compound	symmetry	method	ΔH_f [eV per atom]
Ti4TaIr3	#229	r2SCAN	-0.8
Mg4Te3S	#121	HSE06+D3	-1.1
Ti(CO3)2	#205	r²SCAN+rVV10	-2.0
FeHfI6	#163	r²SCAN+rVV10	-0.8
CeAsO3	P21/c	r²SCAN+rVV10	-2.7
AgIn2AlSb2Te2	#115	r²SCAN+rVV10	-0.3
TlBa3I7	#63	r²SCAN+rVV10	-1.8
Sr3PtSb2	#62	r²SCAN+rVV10	-1.2
TiTaTe4	#164	r²SCAN+rVV10	-0.6
CeCoGe3	#107	r2SCAN	-0.5
FeZn6	#12	r2SCAN	0.0
MgGa2Te2S2	R-3m	HSE06+D3	-0.9
Ba3SrCr4(PO4)8	C2/m	r²SCAN+U	-2.7
Y6Ga2O	#14	r2SCAN	-1.0
Ti3Ni20B6	#225	r2SCAN	-0.4
ScNbNi2Sn2	#122	r²SCAN+rVV10	-0.6